Formula; Space group; Theory; Result
MnOF2; #14; r²SCAN+U; ΔHf -2.18 eV atom⁻¹
CuFeAlO4; #91; r²SCAN+U; ΔHf -1.98 eV atom⁻¹
Tl3Sn2TaSe6; #12; r²SCAN+rVV10; "principal EFG component Vzz at the Sn site -0.89 ×10²¹ V/m²; Sn quadrupolar asymmetry parameter ηQ 0.37; principal EFG component Vzz at the Ta site 5.31 ×10²¹ V/m²; Ta quadrupolar asymmetry parameter ηQ 0.55; absolute value of the nuclear quadrupole coupling constant of tantalum 407 MHz; Ta NQR frequency ν_NQR (highest line) 84.5 MHz"
Y2Ru2Ga; #71; r2SCAN; "principal EFG component Vzz at the Ga site 12.2 ×10²¹ V/m²; Ga quadrupolar asymmetry parameter ηQ 0.54; absolute value of the nuclear quadrupole coupling constant of gallium 50.3 MHz; Ga NQR frequency ν_NQR (highest line) 26.3 MHz"